AlMo4Nb2Ti (R-3m) by PET-OMat-S (machine-learned potential) → lowest optical phonon frequency at Γ (imaginary shown as negative) 103.1 cm-1
WLuBa2O6 (Fm-3m) by GGA-PBEsol → lowest optical phonon frequency at Γ (imaginary shown as negative) 79.34 cm-1
Co2TaB4 (Immm) by PET-OMat-S (machine-learned potential) → lowest optical phonon frequency at Γ (imaginary shown as negative) 160.0 cm-1
CoIr2Ru (P4/mmm) by r²SCAN (remark: doubtful) → lowest optical phonon frequency at Γ (imaginary shown as negative) 110.7 cm-1
Sn5PbTe6 (C2/m) by PET-OMat-S (machine-learned potential) → lowest optical phonon frequency at Γ (imaginary shown as negative) -31.68 cm-1
ZnTlLiSe2 (C2/m) by GGA-PBEsol → lowest optical phonon frequency at Γ (imaginary shown as negative) 30.64 cm-1
Al2GaP2Sb (Cm) by MACE-MPA-0 (machine-learned potential) → lowest optical phonon frequency at Γ (imaginary shown as negative) 82.87 cm-1
InCd2CuS4 (I-42m) by PET-OMat-S (machine-learned potential) → lowest optical phonon frequency at Γ (imaginary shown as negative) 61.15 cm-1
MoTiSe4 (Cm) by DFT-LDA → lowest optical phonon frequency at Γ (imaginary shown as negative) 95.13 cm-1
AlMo4Nb5 (P4/mmm) by GGA-PBEsol → lowest optical phonon frequency at Γ (imaginary shown as negative) 53.89 cm-1
PtRuO4 (P2_1/c) by MACE-MPA-0 (machine-learned potential) → lowest optical phonon frequency at Γ (imaginary shown as negative) 107.4 cm-1
Au2Pd2V (I4/mmm) by PET-OMat-S (machine-learned potential) → lowest optical phonon frequency at Γ (imaginary shown as negative) 51.36 cm-1